Calculated properties

1. otherwise clean GaN(11-20), reaction NH3(g) + C2H5* → NH2* + C2H6(g) (exchange with a surface group; the molecule's H atom bonds to the surface group's C atom, and the rest of the molecule stays on the surface) at a surface Ga atom, a neighbouring N bears H, 1.14 nm² cell: RPBE//r2SCAN+rVV10 (remark: not checked against measurements; the barrier may be largely the molecule's release from another site) energy barrier measured from the adsorbed state 1.95 eV, transition state energy with respect to the isolated reactants 0.73 eV, reverse barrier height with respect to the products in their adsorbed state 0.38 eV
2. uncovered In₀.₅Ga₀.₅As (110) crystal face, etch step ClF3(g) → ClF (near the surface, with no covalent bond to it) + F (on 1 As) + F (on 1 In) (ClF3 breaking its Cl-F bond), 1.46 nm² surface cell: r2SCAN+rVV10 (remark: not checked against measurements; no saddle was found; the alloy is an ordered stand-in; the barrier from the intact adsorbed state is unknown) forward barrier from the starting geometry of the path 0.00 eV